CaTi2SnO6 [Pmc21] was studied in DFT (r2SCAN), where its net moment equals 0.00 μB per atom.